First-principles data

In-Ga-Zn oxide (amorphous, 10:1:1 metal atomic ratio), Zn atom (bonded to 4 O at 1.91 to 2.10 Å), defect-free, quenched sample 7 by DFT (r2SCAN) (remark: such values missed their lab check; a learned potential made the glass) => quadrupole coupling C_Q of ⁶⁷Zn 26.2 MHz, field-gradient asymmetry η 0.55
F⁻-induced scission of the Hf–O bond of Hf(OSiH3)2(OH)-OSiH3 (a model cluster for Hf silicate) in water, 3 further explicit waters, etchant at 1 mol/L, a path on which the metal first binds the new group by LC-ωPBE-D3(BJ)/SMD//B3LYP-D4 (remark: this method missed its lab check; includes the metal's uptake of water; the metal may hold too few waters; forms with a further bridge, which can be much lower, were left out) => Gibbs energy of the product complex relative to the separated reactants (25 °C) -45.4 kJ/mol
bare rutile SnO2(110), ordered monolayer of the thiol C12H23F3S (R-SH → RS* + H*, R = 12,12,12-trifluorododecyl, H* on a surface anion), 4.66 molecules per nm², 2 per cell by BEEF-vdW on rev-vdW-DF2 geometries (remark: this kind of calculation missed its lab check; sensitive to the slab's thickness; such changes were mostly too negative; may be far off, as the layer closes the slab's gap) => change in work function on coating (the step in the vacuum level, with no band bending) -0.49 eV
diamond cubic Si [Fd-3m], Ga on Si's site next to interstitial Fe, in its lowest form at each charge by DFT (r2SCAN) => relaxation volume (charge +1, Fermi level at the valence band top) 7.3 Å³, relaxation volume (charge +1, Fermi level at the conduction band bottom) 4.5 Å³, slope of the formation energy with tensile biaxial strain in the (001) plane (charge +1, Fermi level at the valence band top, minimum over orientations) -57 meV/%, slope of the formation energy with tensile biaxial strain in the (001) plane (charge +1, Fermi level at the valence band top, maximum over orientations) -54 meV/%, slope of the formation energy with tensile strain under uniaxial stress along [110] (charge +1, Fermi level at the valence band top, minimum over orientations) -38 meV/%, slope of the formation energy with tensile strain under uniaxial stress along [110] (charge +1, Fermi level at the valence band top, maximum over orientations) -12 meV/%
intermediate of the gas-phase ligand exchange W((CH3)3CN)2(N(CH3)2)2 + AlH3 → WH((CH3)3CN)2(N(CH3)2) + AlH2(N(CH3)2), singlet, with both the old and the new bonds by ωB97M-V//ωB97X-D3(BJ) (remark: not checked against measurements) => enthalpy at 298 K relative to the separated reactants -132.6 kJ/mol
bare Pd(111), F atom (bonded to C; one of 6 alike) of intact adsorbed hexafluoroacetylacetone (enol), coverage 0.95 per nm² by r²SCAN ΔSCF on r²SCAN+rVV10 geometries (remark: its lab check passed, but had no case like this) => core-level F 1s binding energy (from the Fermi level, calibrated to one measured line) 687.07 eV
Hf [P6_3/mmc], vacancy-assisted Sc migration, on Hf's site, paired with a vacancy of Hf by DFT (r2SCAN) => magnetic moment of Sc (at the transition state) 0.01 μB, relaxation volume (at the transition state) -7.1 Å³, shortest Sc-Hf distance (at the transition state) 3.05 Å
amorphous SiO2 with a surface OH density of 4.1 nm⁻², etch step (*O)2SiF2 + ClF3(g) → (*O)SiF3 + *OClF2 (ClF3 breaking the Si-O back bond; once the site has reacted with 1 HF), at the Si that starts bonded to F at 1.57, F at 1.58, O at 1.60 and O at 1.61 Å, whose 1.61 Å bond breaks, 1.45 nm² cell by r²SCAN+rVV10 (remark: one patch of a glass that a learned potential made; one site of one small amorphous model; the surface is metastable, as it has a lower form; charges from the smooth valence density) => total Bader charge of the atoms that came from the gas (at the transition state) -0.28 e, total Bader charge of the atoms that came from the gas (with the products adsorbed) -0.55 e
4H-SiC [P63mc], Mg on Si's site next to P on Si's site, 4H polytype, charge +1, spin 1, on the quasi-cubic site of Si and the quasi-cubic site of Si, about C1 symmetry by DD-PBE0 on HSE06 geometries (remark: such values missed their lab check; not corrected for spin contamination; D's sign means little) => zero-field splitting D (spin-spin part only) -1317 MHz, size of the zero-field splitting E (spin-spin part only) 437 MHz
substitutional Cu impurity at a lattice site 2.3 Å beneath the (10-11) surface of Ru by rev-vdW-DF2 (remark: this method missed its lab check on pure metals) => substitution energy (Cu taken from solid Cu, Ru returned to solid Ru) 1.11 eV, segregation energy (from the like site 4.4 Å deep, negative if this site is favored) 0.22 eV
Ir(111), with a quarter layer of O in fcc hollows (2×2), surface Ir atom (bonded to 9 Ir, and to I of the adsorbate; 1.2 Å below the adsorbate-free surface's top heavy atom; one of 5 alike) beside reacted TiI4 (split into I3Ti (on Ir and O) and I (on Ir)), coverage 0.98 per nm² by r²SCAN+rVV10 (remark: other products may be lower) => shortest bond length Ir-Ir 2.69 Å, longest bond length Ir-Ir 2.77 Å, bond length Ir-I (to the adsorbate) 2.67 Å
alpha-Al2O3, Ge-Zr pair (Ge(Al)–Zr(Al)), in its lowest form at each charge by DD-r²SCAN (remark: not checked against measurements) => lowest principal value of the elastic dipole (positive if it expands the crystal) (charge -2, Fermi level at the valence band top) 17.4 eV, middle principal value of the elastic dipole (positive if it expands the crystal) (charge -2, Fermi level at the valence band top) 65.9 eV, highest principal value of the elastic dipole (positive if it expands the crystal) (charge -2, Fermi level at the valence band top) 65.9 eV
the reaction Al(iPr-amd)(C2H5)2* → Al(iPr-amd)(C2H5)* + C2H5* on Al/Cu-terminated η2-CuAl(001) (axes b < c < a), iPr-amd: N,N'-diisopropylacetamidinate by harmonic transition-state theory on RPBE//rev-vdW-DF2 (remark: the barrier may be too low, as DFT didn't follow the whole path) => log10 of the backward rate constant in s⁻¹ (300 °C, per site at unit coverages) 0.8, log10 of the reaction probability per collision from the gas (300 °C) -21.1
surface reaction Si3H8_ad → SiH3SiH2SiH2_ad + H_ad on Si-terminated MoSi2(112) (tetragonal phase) in the presence of 5.6 coadsorbed I per nm², 1.24 nm² cell by harmonic transition-state theory on RPBE//rev-vdW-DF2 (remark: the surface itself rearranges; the layer rearranges into a higher form than its reference, and a lower one may exist; the barrier may be far too high, as the path may not begin at the reactant's lowest pose; the search may have missed a lower arrangement of the layer) => log10 of the backward rate constant in s⁻¹ (300 °C, per site at unit coverages) 4.6
4H-SiC with a nitrided SiO2 dielectric on its polar faces, Si atom (bonded to 3 O at 1.61 to 1.66 Å and 1 Si at 2.48 Å; 1.3 Å from the defect's centre; 4.0 Å into the amorphous SiO2 from the interface at the C face (000-1) of 4H-SiC) at an O vacancy (charge 0; 4.3 Å into the amorphous SiO2 from the interface at the C face (000-1) of 4H-SiC) in a stack by r²SCAN ΔSCF on HSE06 geometries (remark: atoms' shifts narrowly missed their lab check; one small model of the interface; the frozen core made Si's shifts 12% too large in test molecules) => core-level Si 2p binding-energy shift (relative to the same atom without the defect) -0.64 eV
GaN [P63mc], interstitial Cu at the perfect basal screw dislocation, Burgers vector 1/3⟨11-20⟩, line along ⟨11-20⟩, core structure: shuffle set, in the middle of a six-membered ring, one defect per 12.7 Å of line by HSE06 on r²SCAN geometries (remark: not checked against measurements) => most stable charge state (at the core, Fermi level at mid-gap) 1 e, most stable charge state (in the bulk, Fermi level at mid-gap) 1 e, transition level above the bulk valence band (+2/+1, at the core) 0.77 eV, transition level above the bulk valence band (+1/0, at the core) 2.57 eV, transition level above the bulk valence band (0/-1, at the core) 2.73 eV
glassy ZnSnO3, reaction Zn-O + NH3 → Zn-NH2 + H-O of one molecule with one Zn-O bond, at one 2.01 Å bond picked for a low transition state, with the attacked Zn bonded to 4 O, and the leaving O to 2 Sn and 1 Zn at angles of 98° and 132° to the bond by r²SCAN+rVV10 (remark: a learned potential made the glass; a higher saddle may lie on the way) => calculated gap of the cell at Γ (at the transition state) 1.14 eV
second TS in the cleavage of the Hf-N linkage of the HfF3-NH2 cluster by HF in water, modelling the surface oxide on an Hf nitride, 3 further explicit waters, etchant at 1 mol/L, a path on which the metal first binds the new group; at this point: Hf-N breaks by ωB97M-V/SMD//B3LYP-D4 => Hf-N Wiberg bond order (bond to the leaving group) 0.12, intrinsic atomic orbital charge on the central Hf 1.88 e, intrinsic atomic orbital charge on the leaving N -0.85 e
cubic diamond (C), Mg-H pair (Mg(C)–H(i)), charge +1, spin 1, about C3v symmetry by r²SCAN on HSE06 geometries (remark: such values missed their lab check; not corrected for spin contamination) => zero-field splitting D (spin-spin part only) 1905 MHz, size of the zero-field splitting E (spin-spin part only) 0.00 MHz
V_O–S complex near the a-HfO2/a-InGaZnO4 interface, 0.0 Å into the amorphous HfO2 from interface 1 by DFT (r2SCAN) (remark: one site in one model; the glass itself may hold the carrier; the defect moves or rebonds away from this site; includes a wider rearrangement of the stack; the same calculation in HSE06 missed its lab check) => transition level above valence band of amorphous InGaZnO4 (+6/+4) 1.40 eV, transition level above valence band of amorphous InGaZnO4 (+6/0) 1.47 eV
protonolysis reaction ZrHF3(g) + H2(g) → ZrH2F2(g) + HF(g) by r²SCAN-D4//ωB97X-D3(BJ) (remark: the same calculation in ωB97M-V missed its lab check on transition metals' reaction enthalpies) => reaction enthalpy at 298 K 233.6 kJ/mol
Co atom dissolved interstitially in amorphous TeO2, charge 0, mean over cells' lowest sites by DD-PBE0 on r²SCAN geometries (remark: not checked against measurements; a learned potential made the glass) => solution energy (against a free Co atom) -4.16 eV
gaseous ScCl3(py), name: trichloro(pyridine)scandium by ωB97X-D3(BJ) => Hirshfeld charge on the Sc atom 0.47 e, Hirshfeld charge on each Cl atom -0.27 e, Hirshfeld charge on the pyridine ligand 0.35 e
2H-MoTe2 [P63/mmc], Li on Mo's site by DD-RSH-CAM => zero phonon line (electron capture at charge 0) 0.85 eV, relaxation energy (electron capture at charge 0) 0.11 eV, mean phonon energy (electron capture at charge 0) 20 meV, lower bound on the Huang Rhys factor (electron capture at charge 0) 5.5, classical barrier to nonradiative capture (electron capture at charge 0) 1.26 eV, emission peak if radiative (electron capture at charge 0) 0.74 eV
ZrSiO4 [I4_1/amd], substitutional Ta impurity at the Si site by r²SCAN with HSE06 band edges (remark: such peaks were too low in GaN; this method missed its lab check on levels) => emission peak if radiative (hole capture at charge 0) 3.95 eV
Co_Zr point defect in suspended monolayer 1T-ZrSe2 by dielectric-dependent range-separated hybrid r²SCAN (remark: such values missed their lab check) => transition level above valence band (-1/-2) 1.01 eV, transition level below conduction band (-1/-2) 0.81 eV, transition level relative to the vacuum level (-1/-2) -5.48 eV
CuZn [Pm-3m], in tension along [100], other stresses relaxed by DFT (r2SCAN) (remark: this method missed its lab check; so low a stress is rough, and there may be a later peak) => ideal tensile strength (first peak of the true stress) 0.86 GPa, ratio of the ideal strength to the Young's modulus 0.036
zinc-blende-type GaN alloyed with Mg and W at cation fractions of 12.5% and 4.17%, respectively, stress-free, one quasi-random Ga40Mg6W2N48 cell by DFT (r2SCAN) (remark: not checked against measurements) => energy relative to the wurtzite phase 18.1 meV per formula unit
CH3CH2OH* → CH2CH2OH* + H* on Cp-precovered Rh(111) (1.9 Cp/nm²), 1.57 nm² cell by r²SCAN+rVV10//rev-vdW-DF2 (remark: the same calculation in rev-vdW-DF2 missed its lab check on clean surfaces' barriers; any barrier to entering the layer is left out; the slab's lower magnetic state isn't used) => energy of the transition state relative to the gas-phase reactant -0.12 eV
a-In-Ga-O (cation ratio In:Ga = 2:1), O atom (bonded to 3 In and 1 Ga; 3.86 Å from the defect) at an O vacancy holding one H (charge +1; as H on metal; the missing O was bonded to 4 In; nearest metals In at 2.0 Å, In at 2.2 Å, In at 2.3 Å, In at 2.6 Å and In at 3.6 Å) by DFT (r2SCAN) (remark: not checked against measurements; a learned potential made the glass; without the cell's charged background, about 0.2 eV higher per unit of positive charge; with the core hole its sign may differ) => initial-state O 1s binding-energy shift (relative to its element's mean in the defect-free film) 0.63 eV, initial-state O 1s binding-energy shift (relative to the same atom without the defect) 0.06 eV
HMe-amd adsorbed on Ni/Si-terminated NiSi(010) (axes b < a < c), HMe-amd: N,N'-dimethylacetamidine by detailed balance with unit sticking on rev-vdW-DF2 (remark: this method missed its lab check on binding energies) => log10 of the desorption rate constant in s⁻¹ (200 °C) -4.1, log10 of the desorption rate constant in s⁻¹ (300 °C) 0.1, log10 of the desorption rate constant in s⁻¹ (400 °C) 3.0
amorphous InGaZnO4 with 6.9 OH per nm², band of the bend of OH bonded to two Zn (mixed with the bend of OH bonded to Al and In; bend of OH bonded to Ga; the higher in wavenumber of 2 such; one mode per cell) at the reacting site before the step O-AlCl2* + H2O → O-AlCl(OH)* + HCl (earlier: AlCl3 monomer binds at O-H and loses Cl as HCl), 1.2 nm² cell by DFT (PBEsol) (remark: not checked against measurements; one small patch, and a learned potential made the glass) => infrared intensity (per cell, field normal to the surface) 4.7 km/mol